First-principles data

| formula | symmetry | case | method | lowest ω_opt(Γ) (< 0 if imaginary) [1/cm] |
|---|---|---|---|---|
| Mg2La3Zn | Cmmm | - | PET-OMat-S (machine-learned potential) | 31.82 |
| Hf2TiPt9 | P-3m1 | (0001)-plane biaxial strain: -0.75% | DFT-PBEsol | 73.91 |
| CuSbS | Pnma | - | PET-OMAD-S (machine-learned potential) | 21.53 |
| CaRuPb2O6 | R-3 | - | DFT-HSE06 | -332.7 |